Within GGA-PBEsol, neutral Ni$_{Zr}$ (site 3 of 3) in Zr$_{5}$Ni$_{2}$ (P$\bar{1}$, No. 2) (zirconium-rich, 28 atoms/cell) is found to have a defect formation enthalpy ΔH$_{f}$ of 0.82 eV.